Simulation summary

[optB88-vdW//rev-vdW-DF2] reaction Ru(C6H6)(tmm)(g) + 8 H2O(g) → Ru(s) + C6H6(g) + 4 CO2(g) + 11 H2(g), tmm: trimethylenemethane (remark: this method missed its lab check, putting depositions too far uphill): reaction energy without zero-point or thermal corrections = 1.56 eV, ΔG at 200 °C with each gas at 1 bar = -4.00 eV, ΔG at 300 °C with each gas at 1 bar = -4.75 eV, ΔG at 400 °C with each gas at 1 bar = -5.54 eV
[PBEsol on HSE06 geometries] wurtzite ZnO (P63mc), Cu on Zn's site next to a vacancy of Zn, charge +1, spin 2, about C1 symmetry, nucleus: Cu with 4 O at 1.82 to 1.94 Å, part of the defect and with the most spin (remark: not checked against measurements; the ground state is unsure; sensitive to the k-mesh; rough, as it's sensitive to the k-mesh): ⁶³Cu quadrupole coupling constant CQ = -27.6 MHz
[rev-vdW-DF2] Mo(C6H6)* on Si-terminated Mo3Si(110): minimum bond length from adsorbed-species molybdenum to surface silicon = 2.59 Å, shortest Mo_ads–Mo_surf distance = 2.63 Å, maximum Mo-C bond length within the adsorbate = 2.37 Å, longest carbon-carbon bond length in the adsorbate = 1.43 Å
[DFT-LDA] 2L-HfS2 (antiparallel, AbC AcB → AbC BaC sliding), at 8 GPa vertical pressure, sites listed from the bottom up, capitals for anions (remark: the same calculation in r2SCAN+rVV10 missed its lab check): width of a shear domain wall in the Frenkel–Kontorova model = 2.26 nm
[r2SCAN-D4//PBE0-D3(BJ)] gas-phase reaction ZrCl3(OMe) → ZrCl3 + OMe (remark: not checked against measurements): BDE at 298 K = 466.5 kJ/mol
[RPBE ΔSCF on r2SCAN+rVV10 geometries] adsorbate-free (111) surface of CoSi2 with Si/Co/Si as its top three atomic layers, Cl atom (bonded to In, and to Si of the surface; one of 2 alike) of intact adsorbed InCl3, coverage = 0.91/nm2 (remark: not checked against measurements; at best metastable, as a reacted form is lower): BE(Cl 2p3/2) + Φ(adsorbate-free surface) − BE(Cl 2p3/2, Cl bonded to In in InCl3 gas) = -2.16 eV
[LAK on r2SCAN geometries] amorphous In-Ga-Zn oxide (In:Ga:Zn = 2:1:3), O atom (bonded to 1 In, 1 Ga and 2 Zn; 3.10 Å from the defect) at interstitial H (charge -1; as H on metal; nearest metals Zn at 1.6 Å, Zn at 1.9 Å, Zn at 2.1 Å, Zn at 2.3 Å and Zn at 3.0 Å) (remark: such values missed their lab check; a learned potential made the glass; usually not the lowest form at this charge): oxygen-17 quadrupolar coupling C_Q = -1.15 MHz
[HSE06 on r2SCAN geometries] amorphous mixed oxide of indium, gallium and zinc in the atomic proportions 10:1:1, Ga atom (bonded to 5 O; 3.98 Å from the defect) at an O vacancy (charge 0; the missing O was bonded to 3 In; nearest metals In at 1.3 Å, In at 1.9 Å, In at 2.5 Å, In at 3.6 Å and In at 3.6 Å) (remark: such values missed their lab check; a learned potential made the glass; includes a lasting rearrangement of the glass; the sign means little, as η is near 1): NQCC C_Q for Ga-71 = -13.2 MHz
[DFT (PBEsol)] rutile TiO2 with 2 Ta for Ti and 2 N for O in 8 formula units, lowest arrangement found, stress-free, space group P1, the ideal rutile cell's axes a ≤ b, single domain at 0 K and fixed strain (remark: the same calculation in r2SCAN+rVV10 missed its lab check; the cell is polar, so this may be a frozen ferroelectric's response; undoped rutile TiO2 comes out much too soft): static relative permittivity εr (lowest principal value) = 117, intermediate principal value of the static permittivity tensor = 161, static dielectric constant εs (largest principal component) = 225
[r2SCAN + a Boltzmann size-effect model] cubic YSn3, (110) surface orientation, [001] transport direction, no grain boundaries, purely diffuse surface scattering (remark: not checked against measurements; its bulk resistivity comes from a calculation that missed its lab check; the phonons aren't converged): thin-film resistivity at 295 K and 5 nm thickness = 37.6 μΩ·cm, thin-film resistivity at 295 K and 10 nm thickness = 32.6 μΩ·cm, thin-film resistivity at 295 K and 20 nm thickness = 30.2 μΩ·cm
[r2SCAN meta-GGA] amorphous mixed oxide of indium, gallium and zinc in the atomic proportions 1:1:4, 12 In atoms, quenched, defect-free, sample ID 3 (remark: such values missed their lab check, which had only other elements; a learned potential made the glass): average absolute nuclear quadrupole coupling constant C_Q of ¹¹⁵In across all sites = 214 MHz, average absolute ¹¹⁵In NQCC (C_Q) across the 8 sites bonded to 5 O atoms = 198 MHz, average absolute ¹¹⁵In NQCC (C_Q) across the 4 sites bonded to 6 O atoms = 246 MHz
[PBEsol ΔSCF on r2SCAN+rVV10 geometries] bare a-InGaZnO4, surface Zn atom (bonded to 3 O; 3.0 Å below the surface's top heavy atom) (remark: its lab check passed, but had no case like this; one small patch, and a learned potential made the glass; its calibration, in a metal, may not carry over): vacuum-referenced Zn 2p3/2 core-level binding energy calibrated against one experimental peak = 1027.36 eV